Calculated properties

Ca2Pt2Ag (Immm)
functional: r2SCAN
maximum ρλ over the transport axes: 27.7 ×10⁻¹⁶ Ω m²

LaPdGe (I41md)
functional: r2SCAN
maximum ρλ over the transport axes: 32.7 ×10⁻¹⁶ Ω m²

Zr2CN (P4/mmm)
functional: r2SCAN
maximum ρλ over the transport axes: 11.9 ×10⁻¹⁶ Ω m²

NbPd2Pt (I4/mmm)
functional: r2SCAN
maximum ρλ over the transport axes: 19.0 ×10⁻¹⁶ Ω m²

Ta6Nb5Al (Immm)
functional: r2SCAN
maximum ρλ over the transport axes: 17.4 ×10⁻¹⁶ Ω m²

Sc2Mo3Ge4 (Pnma)
functional: r2SCAN
maximum ρλ over the transport axes: 97.3 ×10⁻¹⁶ Ω m²

Fe7Zn (I4/mmm)
functional: r2SCAN
maximum ρλ over the transport axes: 12.2 ×10⁻¹⁶ Ω m²
spin polarization of the current: 60 %

Hf6InGa (P4/mmm)
functional: r2SCAN
maximum ρλ over the transport axes: 17.1 ×10⁻¹⁶ Ω m²

HfTe3 (Cmcm)
functional: r2SCAN+rVV10
maximum ρλ over the transport axes: 349 ×10⁻¹⁶ Ω m²

LaNi5Al7 (Imm2)
functional: r2SCAN
maximum ρλ over the transport axes: 50.0 ×10⁻¹⁶ Ω m²

SrMg3Pt (P21/m)
functional: r2SCAN
maximum ρλ over the transport axes: 24.1 ×10⁻¹⁶ Ω m²

CaNiCuSi (R3m)
functional: r2SCAN
maximum ρλ over the transport axes: 69.8 ×10⁻¹⁶ Ω m²

La2Ni3CuP4 (P-4m2)
functional: r2SCAN
maximum ρλ over the transport axes: 38.1 ×10⁻¹⁶ Ω m²

Ca3Pt4Si4 (Immm)
functional: r2SCAN
maximum ρλ over the transport axes: 37.2 ×10⁻¹⁶ Ω m²

Ca2PdSn (Amm2)
functional: r2SCAN
maximum ρλ over the transport axes: 36.0 ×10⁻¹⁶ Ω m²

La2IrAgZn4 (Amm2)
functional: r2SCAN
maximum ρλ over the transport axes: 25.4 ×10⁻¹⁶ Ω m²